First-principles data

gas-phase ion-pair formation e⁻ + MeSO3H → CH3SO2⁺ + OH⁻ + e⁻, parent molecule: methanesulfonic acid by ωB97M-V//ωB97X-D3(BJ) (remark: not checked against measurements) → thermodynamic threshold energy at 0 K 10.79 eV
electron-impact fragmentation of IrCl(CO)2 gas into the cation Ir(CO)2⁺ and the atomic anion Cl⁻ by CCSD(T)//ωB97X-D3(BJ) (remark: not checked against measurements; a ground state's spin is unsure) → thermodynamic threshold energy at 0 K 8.85 eV